- monolayer ZrSSe on monolayer ZrSe2, S-Zr-Se from the bottom, in AbC AbC stacking, atomic planes listed from the bottom, A/B/C for anions, layers strained to share one in-plane unit cell: rev-vdW-DF2 (remark: not checked against measurements; sensitive to the choice of valence shells) van der Waals gap (distance between facing atomic planes) 2.947 Å
- ZrSSe (Se-Zr-S from the bottom) on GaSe bilayer with the GaSe layer on AbbA and the ZrSSe layer on BaC sites, atomic planes listed from the bottom, A/B/C for anions, layers strained to share one in-plane unit cell: optB86b-vdW (remark: not checked against measurements; sensitive to the choice of valence shells) van der Waals gap (distance between facing atomic planes) 3.203 Å
- a parallel bilayer of CdI2-type ZnBr2 on PtSe2 in AbC AbC stacking, sites lettered from the bottom, anions in capitals, strained to a common lattice: optB86b-vdW (remark: not checked against measurements; sensitive to the choice of valence shells) van der Waals gap (distance between facing atomic planes) 3.131 Å
- a bilayer of GaSe-type GaInS2 (S-In-Ga-S from the bottom) on SnSe2 in AbC AccA stacking, sites lettered from the bottom, anions in capitals, strained to a common lattice: rev-vdW-DF2 (remark: not checked against measurements; sensitive to the choice of valence shells) van der Waals gap (distance between facing atomic planes) 3.055 Å